DFT (r2SCAN) predicts that Pb on Zn's site in zinc-blende ZnSe (F-43m) (charge +2, atom: Zn with 4 Se at 2.42 to 2.53 Å, 4.1 Å from the defect) has a ground-state q_Bader(Zn) of 0.80 e and a defect-induced change in the Bader charge on zinc of 0.00 e.

ωB97M-V/C-PCM//B3LYP-D4 predicts that the aqueous oxidation of the Si-As bond of SiH2(OH)-AsH2 (a cluster model of arsenic-doped silicon) by H2O2 with NH3 (stepwise oxidation mechanism, with 3 additional explicit waters, etchant as a preformed complex at 1 M) (remark: this method missed its lab check) has a ΔG‡(25 °C, largest rise from reactants or any earlier minimum) of 57.7 kJ mol⁻¹ and a decadic logarithm of the Eyring–Polanyi rate per bond in s⁻¹ at 25 °C with the pre-formed etchant complex at 1 mol dm⁻³ of 2.7.

HSE06 on r2SCAN+rVV10 geometries gives a freestanding Hf0.5Zr0.5O2 membrane with (001) faces and 6 cation layers, derived from the polar oIII polymorph (Pca2_1) (polar axis c, Hf and Zr in alternate planes, at +1.5% biaxial strain, bare, faces named by its polarization as cut) (remark: not checked against measurements; the film left that phase as it relaxed, and what it became depends on the search; the k-mesh can miss a band edge) a depth of the conduction band minimum below the vacuum level of the positive polar face of 2.86 eV and a χ (P⁻ surface) of 2.86 eV.

DFT (r2SCAN) predicts that the hafnium-phosphorus pair (Hf(Ge)–P(Ge)) in alpha-quartz GeO2 (defect charge of +1) has a QTAIM charge of a single O atom 4.6 Å away from the defect centre of -1.25 e.

binary-encounter-Bethe (BEB) theory on Hartree-Fock orbitals with an ωB97M-V threshold gives gaseous Hf(NMe2)3(OMe) (name: tris(dimethylamido)(methoxo)hafnium) (remark: not checked against measurements) a total electron impact ionisation cross-section at 8 eV of 0.0953 Å², a total electron impact ionisation cross-section at 10 eV of 1.09 Å², a total electron impact ionisation cross-section at 12 eV of 2.23 Å² and a total electron impact ionisation cross-section at 15 eV of 4.89 Å².

hybrid DFT (HSE06) predicts that Ge on Si's site next to a vacancy of N in beta-Si3N4 (P63/m) (in its lowest form at each charge) (remark: not checked against measurements) has a minimum principal component of the elastic dipole tensor, charge state +1, Fermi level at the valence band maximum (positive for expansion) of -8.5 eV, a middle principal elastic dipole moment at charge +1, Fermi level at VBM (sign convention: positive expands the crystal) of 1.1 eV and a largest elastic dipole eigenvalue at charge +1, Fermi energy at the valence-band maximum (positive if the lattice expands) of 15.0 eV.

HISS predicts that a Ge dangling bond back-bonded to three Ge atoms near the GeO2/Ge(001) interface (0.9 Å into the Ge from interface 1, total charge 0, reaction: Ge-H + NH3 → Ge-NH2 + H2) (remark: one path at one site in one model; a route with other bond changes is lower; an end point may not be fully relaxed; not checked against measurements) has a transition-state energy ETS referenced to the isolated neutral passivated dangling bond and NH3(g) of 2.67 eV.

PBEsol on HSE06 geometries gives the lanthanum-zirconium pair (La(Hf)–Zr(Hf)) in monoclinic HfO2 (spin-1 center in the +1 charge state, symmetry close to C1) a net spin magnetization summed over all Hf sites of -0.03 electrons, a net spin magnetization summed over all La sites of 0.05 electrons, a net spin magnetization summed over all O sites of 2.00 electrons and a net spin magnetization summed over all Zr sites of -0.02 electrons.